Computed values

rVV10 gives HfTiSe4 in P2/m (remark: without LO-TO splitting) a highest optical phonon frequency at Γ of 251 cm-1.
DFT-r2SCAN gives CuInO$_{3}$SSr$_{2}$ in P4/nmm, No. 129 (biaxial ε$_{∥}$ = +0.8%, (001) plane) (remark: without LO-TO splitting) a highest optical phonon frequency at Γ of 633 cm-1.